Within DFT-LDA, Au substituting for Ru (next to 6 Ru and 8 Zr) in Zr2Ru3In in P4/mmm (1 in 12) is found to have a density of states within about 0.4 eV of the Fermi level of 0.376 states/eV per atom.

Within OFR2, CuSeTe (001) in P2_13 (12.6 Å film) (remark: doubtful: it includes the strain energy of another functional's geometry) is found to have a surface energy of 0.26 J/m2.

Within rVV10, the point defect V_{Ni}^{0} (6-fold site) in Ni5PdSe8 in I-4m2 (28-atom cell, from the pure elements) (remark: doubtful: it includes the strain energy of another functional's geometry) is found to have a defect formation energy of 1.31 eV.

RbSbO2 in C2/c was studied in BEEF-vdW, where its computed smallest direct gap equals 2.453 eV.